According to SCAN+rVV10, the point defect Si_W in tetragonal tungstia in P4/nmm, No. 129 (1 in every 8 substituted) has a net spin moment of the cell of 1.98 μB and a largest spin moment on one atom of 1.014 μB. At the r2SCAN+D3(BJ)-ATM level, the point defect As_S (3-fold site) in monoclinic LaCuS2 in P2_1/c, No. 14 (1 in every 16 substituted) shows a net spin moment of the cell of 1 μB and a largest spin moment on one atom of 0.214 μB. According to DFT (r2SCAN), the point defect Cd_In in rhombohedral NaAg2InCl6 in R3, No. 146 (doped with 25% cadmium) (remark: doubtful) has a net spin moment of the cell of 0.249 μB and a largest spin moment on one atom of 0.035 μB. At the r2SCAN+D3(BJ) level, the point defect Sb_S (site 3 of 3) in trigonal In7GaSe5S3 in P3m1, No. 156 (1 in every 12 substituted) shows a net spin moment of the cell of 1 μB and a largest spin moment on one atom of 0.219 μB. At the DFT (r2SCAN) level, the point defect Vac_I^0 in trigonal TlMnAsI6 in P312, No. 149 (27-site supercell) shows a net spin moment of the cell of 16 μB and a largest spin moment on one atom of 4.615 μB. At the DFT (r2SCAN) level, a neutral Ba interstitial in Ba2LaRuO6 in P-1 (30-atom cell) (remark: not the ground state) shows a net spin moment of the cell of 7 μB and a largest spin moment on one atom of 1.504 μB. At the DFT (PBEsol) level, the point defect Al_As^0 (site 2 of 4) in monoclinic In4Al3As4Sb3 in Cm, No. 8 (42-site supercell) (remark: doubtful: it relaxed to a cell whose proportions differ from the given one's by over 8%) shows a net spin moment of the cell of 0.659 μB and a largest spin moment on one atom of 0.074 μB. At the DFT (PBEsol) level, a neutral Ti-on-Co antisite in Ti3Mo2Co in P4/mmm (24-atom cell) (remark: doubtful) shows a net spin moment of the cell of 0.000 μB. At the DFT (PBEsol) level, the point defect Ti_La (site 2 of 2) in rhombohedral La2YScO6 in R3, No. 146 (1 in every 6 substituted) shows a net spin moment of the cell of 1 μB and a largest spin moment on one atom of 0.704 μB. According to DFT (PBEsol), the point defect Se_N (site 1 of 3) in monoclinic BaHfWN4 in P2_1/m, No. 11 (1 in every 16 substituted) has a net spin moment of the cell of 1 μB and a largest spin moment on one atom of 0.342 μB. According to AM05, Sc substituting for Ca in cubic antiperovskite Ca3GeO in Pm-3m (1 in 24) (remark: doubtful) has a net spin moment of the cell of 0.177 μB and a largest spin moment on one atom of 0.048 μB. At the N12 level, the point defect S_F in cubic Cs2KCuF6 in Fm-3m, No. 225 (1 in every 24 substituted) (remark: doubtful: the moment doesn't fit the electron count, so bands are partly filled on this k-mesh) shows a net spin moment of the cell of 6.741 μB and a largest spin moment on one atom of 1.005 μB. At the DFT (PBEsol) level, the point defect As_Se (next to 4 Zn) in orthorhombic MgZn2SSe2 in Imm2, No. 44 (1 in every 10 substituted) shows a net spin moment of the cell of 0.926 μB and a largest spin moment on one atom of 0.200 μB. At the DFT (PBEsol) level, the point defect Co_Zr^0 in cubic ZrCo2Zn in Fm-3m, No. 225 (32-site supercell) (remark: doubtful: two programs disagree under PBEsol) shows a net spin moment of the cell of 3.529 μB. At the DFT (r2SCAN) level, the point defect Vac_S^0 in rhombohedral GdTlS2 in R-3m, No. 166 (28-site supercell) shows a net spin moment of the cell of 49 μB and a largest spin moment on one atom of 7.009 μB. At the DFT (r2SCAN) level, S substituting for O (next to 1 Fe) in K2NaFeO3 in Cmme (1 in 12) shows a net spin moment of the cell of 0.000 μB and a largest spin moment on one atom of 3.690 μB. At the MGGAC level, the point defect As_Cr^0 in cubic CrAsTe in P2_13, No. 198 (24-site supercell) shows a net spin moment of the cell of 21 μB and a largest spin moment on one atom of 3.202 μB. At the DFT (PBEsol) level, the point defect Ge_I (site 2 of 4) in triclinic NaAuI4O12 in P1, No. 1 (1 in every 8 substituted) shows a net spin moment of the cell of 1 μB and a largest spin moment on one atom of 0.195 μB. According to r2SCAN+rVV10, the point defect Hg_In in tetragonal InCuFe2Se4 in I-42m, No. 121 (1 in every 4 substituted) (remark: doubtful) has a net spin moment of the cell of 0.000 μB and a largest spin moment on one atom of 3.354 μB. At the DFT (r2SCAN) level, a neutral O vacancy (site 1 of 3) in NiSiO3 in C2/c (40-atom cell) (remark: doubtful: the run may have ended in a false, metastable or unconverged electronic or spin state) shows a net spin moment of the cell of 14 μB. At the DFT (r2SCAN) level, the point defect As_S in tetragonal MgCd2HgS4 in I-42m, No. 121 (1 in every 16 substituted) (remark: doubtful) shows a net spin moment of the cell of 0.333 μB and a largest spin moment on one atom of 0.107 μB. According to optB88-vdW, the point defect W_Si (site 1 of 3) in HP2-silicon(IV) sulfide in P2_1/c, No. 14 (1 in every 12 substituted) has a net spin moment of the cell of 2 μB and a largest spin moment on one atom of 1.244 μB. According to r2SCAN+rVV10, the point defect Ge_C in trigonal KNiAu3C6N6 in P312, No. 149 (1 in every 12 substituted) has a net spin moment of the cell of 4 μB and a largest spin moment on one atom of 1.715 μB. According to WC, the point defect Sb_Ge (site 1 of 2) in tetragonal YGe2NbO8 in I-4m2, No. 119 (1 in every 6 substituted) (remark: doubtful) has a net spin moment of the cell of 0.108 μB and a largest spin moment on one atom of 0.026 μB.